HSE06 on r2SCAN geometries gives an O atom (bonded to 1 In and 2 Zn; 1.73 Å from the defect) at interstitial H (charge -1; as a hydroxyl; nearest metals Zn at 2.6 Å, In at 2.7 Å, In at 2.7 Å, In at 2.8 Å and Zn at 3.0 Å) in non-crystalline In–Ga–Zn oxide with [In]:[Ga]:[Zn] = 2:1:2 (remark: such values missed their lab check; a learned potential made the glass; metals trap two of the electrons, and in HSE06 such forms are almost never as stable as charge +1; includes a lasting rearrangement of the glass; the sign means little, as η is near 1) a ¹⁷O quadrupolar coupling constant C_Q of -3.34 MHz.

r²SCAN gives a B-on-Ge substitution in zinc-blende SiGe (an ordered alloy, charge -1, Td symmetry, local vibrational mode: the highest of 2, 3-fold degenerate) a ¹¹B→¹⁰B isotope shift of the harmonic frequency for the defect's B atom of 23.4 1/cm.

PBEsol + non-self-consistent spin-orbit coupling on rescaled r2SCAN geometries predicts that a free-standing 3.08 nm thick (111) film of Rh (Fm-3m) (14 atomic layers) (remark: functionals differ widely on its moments) has a N(EF) of 1.35 states/(eV atom).

r2SCAN on r2SCAN+rVV10 geometries predicts that a free-standing (11-20) film of 6 cation layers cut from α (corundum, R-3c) Al2O3 (indexed on a 4.8 × 4.8 × 13.0 Å cell, with 1 × (O added as a peroxide) on each face per 36 Å² cell) (remark: not checked against measurements) has a surface formation energy (mean of both faces, relative to the crystal and free O2 at 0 K) of 2.41 J/m^2, a ΔE vs. bulk α phase (R3̄c) + free O₂ at 0 K of 445.9 meV per cation, an adsorption energy per O atom as peroxide, relative to the bare film and O₂ (negative if favorable) of 0.271 eV and an absolute electrostatic potential energy difference between the vacuum regions on either side of the slab of 0.00 eV.

HSE06 predicts that a Ge dangling bond (backed by two Si and one Ge) near the interface of SiO2 on relaxed Si0.25Ge0.75(001) (1.4 Å into the Si0.25Ge0.75 from interface 1, total charge 0, reaction: Ge• + H2 → Ge-H + H) (remark: one path at one site in one model; the released atom ends up bonded, not free; this method missed its lab check) has an energy barrier from the initial state to the transition state of 1.39 eV, an activation energy of the reverse reaction of 1.15 eV and a reaction energy (negative = exothermic) of 0.24 eV.

ωB97X-D3(BJ) gives the product complex of the gas-phase ligand exchange Ir(acac)(CO)2 + Zn(C2H5)2 → Ir(C2H5)(CO)2 + Zn(C2H5)(acac) (singlet; acac: acetylacetonate) an entropy relative to the separated reactants at 298 K and 1 bar of -170.7 J/(mol K), a d(Ir–Zn) of the additional bond between the reactants of 2.80 Å, a Mayer bond order of the additional Ir–Zn bond between the two reactants of 0.12 and a Hirshfeld partial charge summed over the first reactant's atoms of -0.08 e.

LC-ωPBE-D3(BJ)/SMD//B3LYP-D4 gives the breaking of the Ge-Sn bond in a cluster model of GeSn, GeH₃-SnH₃, on reaction with OH⁻ in the aqueous phase (3 extra explicit H2O, [etchant] = 1 M, direct route, no adduct) (remark: this method missed its lab check) a Gibbs free energy of activation ΔG‡ at 25 °C for the greatest climb from the reactants or any previously reached minimum of 112.4 kJ/mol and a base-10 logarithm of the per-bond Eyring rate in s⁻¹ at 25 °C and an etchant concentration of 1 mol L⁻¹ of -6.9.

LDA gives polar orthorhombic (Pca21) ZrO2 with Gd on 6.25% of the cation sites and compensating vacancies on 1.56% of the O sites ((001) film at +2% biaxial strain, one quasi-random Zr30Gd2O63 cell, single domain, axis 1 the long one and 3 along the polarization as counted from fluorite) (remark: not checked against measurements) a 33 component of the piezoelectric stress tensor e of -1.98 C/m2, a 31 component of the piezoelectric stress tensor e of -1.47 C/m2, a 32 component of the piezoelectric stress tensor e of -1.60 C/m2, a 15 component of the piezoelectric stress tensor e of -0.22 C/m2 and a 24 component of the piezoelectric stress tensor e of 0.72 C/m2.

scalar-relativistic r2SCAN gives a pair of neutral Cl and Re atoms in vacuum (lowest state found, V(r)/(Z_1Z_2e²/4πε_0r)) (remark: not checked against measurements) a Coulomb screening factor for atoms 0.7 Å apart of 0.0216, a Coulomb screening factor for atoms 0.8 Å apart of 0.0150 and a Coulomb screening factor for atoms 0.9 Å apart of 0.0103.

scalar-relativistic LDA gives a pair of neutral Ar and Zr atoms in vacuum (state: lowest found, energy reference: free atoms) (remark: not checked against measurements) a pair interaction energy at an interatomic distance of 2 Å of 2.045 eV, a pair interaction energy at an interatomic distance of 2.2 Å of 0.675 eV, a pair interaction energy at an interatomic distance of 2.4 Å of 0.131 eV, a pair interaction energy at an interatomic distance of 2.6 Å of -0.068 eV, a pair interaction energy at an interatomic distance of 2.8 Å of -0.111 eV and a pair interaction energy at an interatomic distance of 3 Å of -0.098 eV.

B2GP-PLYP-D3(BJ)//ωB97X-D3(BJ) predicts that gaseous RuOF3⁺ (triplet, cation of: trifluorooxoruthenium) (remark: the singlet is spin-contaminated, so the true gap is probably about twice this) has a ΔE(triplet → singlet) excluding zero-point energy of 0.17 eV.

LAK on r2SCAN geometries predicts that an O atom (bonded to 2 Ga and 1 Zn; 2.85 Å from the defect) at an O vacancy holding one H (charge +1; as H on metal; the missing O was bonded to 1 In, 2 Ga and 1 Zn; nearest metals Ga at 1.7 Å, In at 2.5 Å, Ga at 2.6 Å, Zn at 2.7 Å and Ga at 3.4 Å) in amorphous InGaZnO4 of low density (5.53 g/cm³) (remark: such values missed their lab check; a learned potential made the glass) has a ¹⁷O quadrupolar coupling constant C_Q of 4.89 MHz.

transition-state theory on r2SCAN+rVV10 gives tetrakis(dimethylamido)hafnium adsorbed on a full inhibitor layer of diethyl sulfide (bound by Et2S → C2H5S* + C2H5*; 2.7 per nm²), less one molecule per cell, on clean W(110) surface (1.48 nm² supercell, gas pressure 10 Pa) (remark: not checked against measurements; with estimated vibrations) a log10(equilibrium coverage) of the molecularly adsorbed species at 250 °C, as a fraction of sites and with reactions neglected of -6.7.

rev-vdW-DF2 predicts that AbC AcB-stacked antiparallel bilayer SnS₂ (bottom-up stacking notation, uppercase anions) (remark: not checked against measurements) has a change in electrostatic potential from the bottom vacuum to the top vacuum of 18.7 mV, an in-plane rigid-layer mode frequency of 20.4 1/cm, an ω_LBM (rigid layers) of 32.5 1/cm and a ⟨φ⟩_top − ⟨φ⟩_bottom (layer averages of the electrostatic potential at the atoms) of 19.2 mV.

CCSD(T)//ωB97X-D3(BJ) predicts that the gas-phase dissociative ionization e⁻ + SiH2(NHtBu) → SiH2⁺ + NHtBu + 2 e⁻ (remark: not checked against measurements) has a thermodynamic threshold (T = 0 K) of 12.31 eV.

rev-vdW-DF2 gives the reaction CH2CHC(O)CHCHCCH* + O* → CHCHC(O)CHCHCCH* + OH* on Mo(110) (remark: this method missed its lab check) an activation energy Ea (reference: reactants adsorbed separately) of 1.45 eV.

rev-vdW-DF2 gives the band of the N-H stretch of NH2 bonded to Hf and Si (the lower in wavenumber of 2 such; one mode per cell) at the reacting site after the step N-H* + HfCl4 → N-HfCl3* + HCl on α-cristobalite SiO₂(101) slab bearing 4.9 NH₂ per square nanometer of surface (1.6 nm² supercell) (remark: one of several forms of this termination; the product may have lower forms) an average length of the stretching bonds of 1.033 Å.

harmonic transition-state theory on RPBE//rev-vdW-DF2 gives the reaction Ta(CH3O)3N* → Ta(CH3O)2N* + CH3O* on N-terminated ε-TaN(10-11) a lg(k_fwd/s⁻¹) at 200 °C of 6.5, a lg(k_fwd/s⁻¹) at 300 °C of 7.4, a lg(k_fwd/s⁻¹) at 400 °C of 8.1 and a log10 of the reverse reaction rate per site in s⁻¹ at unit coverages and 300 °C of 2.1.

DD-RSH-CAM gives the O interstitial in BN (No. 216) a distance between O and its nearest neighbor N in the +1 charge state of 1.26 Å, a distance between O and its nearest neighbor N in the 0 charge state of 1.29 Å and a distance between O and its nearest neighbor B in the -2 charge state of 1.47 Å.

optB88-vdW//rev-vdW-DF2 predicts that AlH(CH₃)₂Cl adsorbed on the Al/Ni termination of NiAl(110) (remark: the same calculation in rev-vdW-DF2 missed its lab check; some starts fell apart, so it may be short-lived) has a formation energy taking Al(s), CH₄(g), HCl(g) and H₂(g) as the reference states of -0.99 eV.

LAK on r2SCAN geometries predicts that an O atom (bonded to 2 In and 2 Zn; 3.82 Å from the defect) at interstitial H (charge -1; as H on metal; nearest metals Zn at 1.7 Å, Zn at 1.8 Å, In at 2.8 Å, Zn at 2.9 Å and Zn at 3.1 Å) in non-crystalline In-Zn oxide of metal composition In:Zn = 1:1 (remark: such values missed their lab check; a learned potential made the glass; usually not the lowest form at this charge) has a ¹⁷O quadrupolar coupling constant C_Q of 2.06 MHz.

HSE06 predicts that Ga on Si's site next to In on Si's site in diamond cubic Si (Fd-3m) (charge -1, spin 1/2, about C3v symmetry, nucleus: Si with 4 Si at 2.35 to 2.36 Å, 7.94 Å from the atom with the most spin, mean of 3 alike) (remark: the isotropic part lacks core polarization) has a smallest-magnitude principal value of the ²⁹Si hyperfine tensor of -6.87 MHz, a ²⁹Si principal hyperfine coupling constant (intermediate in magnitude) of -7.15 MHz and a ²⁹Si principal hyperfine coupling constant of largest magnitude of -11.5 MHz.

r²SCAN predicts that Zr on Si's site at the single Shockley stacking fault (4,2) on (0001) in SiC (P63mc) (6H polytype, Zhdanov numbers counted towards the Si face, charge 0) has a Bader charge of Zr at the site nearest the fault plane of 2.02 e, a shortest interatomic distance from Zr at the site adjacent to the fault plane (closest site) of 2.105 Å, a zirconium Bader net charge away from the fault (bulk-like site) of 2.06 e, a shortest bond length of Zr in the bulk-like region away from the fault of 2.109 Å and a ΔV_rel at a site remote from the fault plane of 10.8 Å³.

binary-encounter-Bethe (BEB) theory on Hartree-Fock orbitals with an ωB97M-V threshold predicts that gaseous Ta(NEt2) (name: (diethylamido)tantalum) (remark: not checked against measurements; its ionization threshold is unsure; Hartree-Fock's electronic state may differ from DFT's) has a peak electron-impact TICS of 19.1 Å² and an electron energy at the peak of the ionisation cross section of 68 eV.

optB88-vdW//rev-vdW-DF2 predicts that dissociation of adsorbed SiCl₂F into adsorbed SiCl₂ and an adsorbed F atom on Si-terminated PtSi(011) (axes b < a < c) (remark: not checked against measurements) has a ΔE_rxn (species adsorbed separately) of -0.21 eV.

HSE06 predicts that a dangling bond on an As atom back-bonded to one As, one Ga and one In, near the interface between Al₂O₃ and In₀.₅Ga₀.₅As(001) terminated by As (1.4 Å into the In0.5Ga0.5As from interface 2, the lower As-terminated (001) face of In0.5Ga0.5As against Al2O3, total charge 0, reaction: among the atoms of As• + H2O, a step that breaks O-H and forms As-H) (remark: one path at one site in one model; a more direct path may be much lower; not checked against measurements) has an activation energy of the reverse reaction of 0.32 eV.

r2SCAN+rVV10 predicts that the ligand transfer F* + HCOOH → HCOO* + HF, which hands HCOO to a top Ga atom (originally bonded to 3 F and 2 O) on fluorinated β-Ga₂O₃(010) with 11.6 F/nm² (surface unit cell of 1.37 nm²) (remark: not checked against measurements; the surface is metastable, as it has a lower form) has a pre-reaction adsorption energy, negative for a bound state of -1.68 eV, a reaction energy before product desorption, relative to the separated reactants of -1.68 eV and a reaction energy with the surface in its lowest-energy configuration found, separated reactants to separated products of -1.06 eV.

r²SCAN predicts that a Co-on-In substitution in InN has a Q_Bader(Co), q = +2 of 1.31 e and a Q_Bader(Co), q = +1 of 1.45 e.

RPBE gives a single Ir adatom on Ir(111) with Mo in a quarter of its top layer (remark: not checked against measurements; the added element's arrangement is assumed) a lowest hopping diffusion barrier of 0.826 eV.

transition-state theory on HSE06-D3(BJ)//r2SCAN+rVV10 gives the reaction O-H* + HfCl4 → O-HfCl3* + HCl at a full inhibitor layer of 3-hexyne (bound by hexyne + H* → C6H11*; 2.7 per nm²), less one molecule per cell, on a-MoO₃ surface (4.1 OH nm⁻²) representing the native oxide of molybdenum (1.46 nm² supercell, gas pressure 10 Pa) (remark: not checked against measurements; a surface atom is drawn up, over an unknown barrier; from a constrained structure, not a true saddle; one patch of a glass that a learned potential made; the products lie above the transition state; with estimated vibrations) a lg(r_net / s⁻¹) per site, competing pathways excluded, T = 150 °C of 3.9, a lg(r_net / s⁻¹) per site, competing pathways excluded, T = 250 °C of 3.7 and a lg(r_net / s⁻¹) per site, competing pathways excluded, T = 350 °C of 3.5.

RPBE on r2SCAN+rVV10 geometries predicts that one Ta atom on free-standing monolayer 1H-WSe2 with two neighbouring empty Se columns (remark: not checked against measurements; leaving the opening costs more) has a cross-layer diffusion barrier starting at the landing site of 1.38 eV.

rev-vdW-DF2 predicts that the reaction CH2CCH* → CH2C* + CH* on Ru/Si-terminated CsCl-type RuSi(110) (remark: not checked against measurements) has a ΔE_rxn (species adsorbed separately) of 0.01 eV.